- Ta2NbN3 (P63/mmc, #194), substitutional Pb impurity at the Ta site, sublattice concentration 1/16: mBEEF density of states within about 0.4 eV of the Fermi energy 0.267 states/eV per atom
- Zr8Ga2BC (P422, #89): WC density of states within about 0.4 eV of the Fermi energy 1.018 states/eV per atom
- Ni5AlAs (P4/mmm, #123): r2SCAN meta-GGA density of states within about 0.4 eV of the Fermi energy 0.363 states/eV per atom
- SrYPd2 (Pm, #6): revTPSS density of states within about 0.4 eV of the Fermi energy 0.541 states/eV per atom
- AgAl6 (R-3m, #166): r²SCAN+D3(BJ) density of states within about 0.4 eV of the Fermi energy 0.310 states/eV per atom
- Ge7C (Pmm2), Al substituting for Ge (site 1 of 5), 1 in 56: BEEF-vdW density of states within about 0.4 eV of the Fermi energy 0.089 states/eV per atom
- Nb4O5 (P42/nmc, #137), substitutional Lu impurity at the Nb site, sublattice concentration 1/16: r²SCAN+SOC density of states within about 0.4 eV of the Fermi energy 0.278 states/eV per atom
- MgRh4Zn2In (P4/mmm, #123): HSE06 hybrid DFT density of states within about 0.4 eV of the Fermi energy 0.326 states/eV per atom